Q: What does PBE give for ZnGeN2 [P-6m2]?
A: The DOS near E_F (about ±0.2 eV) is 0.249 states/eV per atom and the mean carrier speed at the Fermi energy is 2.945 10⁵ m/s.

Q: What does PBE give for tetragonal calcium diazenide [I4/mmm]?
A: The cell volume per atom is 13.0 Å³/atom.

Task: estimate the HSE06+D3(BJ) result for tetragonal AgO4I [I-42m] (biaxially strained by +1% in the (001) plane).
Answer: calculated minimum direct energy gap 2.315 eV

Q: What does PW91 give for ScGaAs2 [R-3m]?
A: The E_form is -0.56 eV/atom.